First-principles data

crystal & system & functional & remark & shortest bond length Ru-Ru [Å] & longest bond length Ru-Ru [Å] & bond length Ru-N (to the adsorbate) [Å] \\
\hline
Ru(0001) (clean surface) & surface Ru atom (bonded to 9 Ru, and to N of the adsorbate; level with the adsorbate-free surface's top heavy atom; one of 3 alike) beside the adsorbed product of the step N2H4 → NHNH2* + H* (N2H4 dissociates at a bond to H), coverage = 0.99/nm2 & r²SCAN+rVV10 & the product may have lower forms & 2.60 & 2.76 & 2.11 \\